Simulation summary

With r2SCAN meta-GGA, we obtain for wurtzite ZnO in P63mc a computed band gap of 1.2 eV. In the lab, it shows a band gap of 3.3 eV (adamantine, 300 K).
Calculations on BaCu3O4 in Cmmm, No. 65 (+2.25% [001] uniaxial strain) with DFT-LDA yield a density of states within about 0.2 eV of the Fermi level of 0.399 states/eV per atom.
With r2SCAN meta-GGA, we obtain for In4GeSb2Se in I-42m, No. 121 a volume of 32 Å³ per atom.
With vdW-DF-cx, we obtain for CH4N2Te in P21212, No. 18 a mean electron mass of 1.27 electron masses.
With optPBE-vdW, we obtain for BaSiF6 in R-3, No. 148 a mean electron mass of 0.54 electron masses.
With DFT (PBEsol), we obtain for La2Mo4O15 in P21/c, No. 14 (-0.5% (001) biaxial strain) (remark: without LO-TO splitting) a top optical phonon of 987 cm⁻¹.
Calculations on Zr2PdMn3Al2 in P3m1 (+1.6% biaxial strain in the (10-10) plane, other dimensions held) with PBEsol+DMFT yield a computed band gap of 0.0 eV.
Calculations on Rh2NiCu5 in C2/m, No. 12 with v2-sregTM yield a computed band gap of 0.0 eV.
With HSE06 hybrid DFT, we obtain for ordered Mg0.25Hg0.75S0.25Se0.75 in P3m1, No. 156 a computed smallest direct gap of 0.610 eV.
Calculations on Ti2TaC in P63/mmc with PET-OMat-S (machine-learned potential) yield a lowest optical phonon at the zone centre (negative if imaginary) of 25.69 cm⁻¹.
With DFT (PBEsol), we obtain for Mg6SeS2Te3 in P31m (+1% biaxial strain in the (0001) plane) a mean electron mass of 0.22 electron masses.
With SevenNet-l3i5 (machine-learned potential), we obtain for Ti2TaS6 in C2/m (remark: doubtful: it includes the strain energy of another functional's geometry) an energy of formation of -1.2 eV per atom.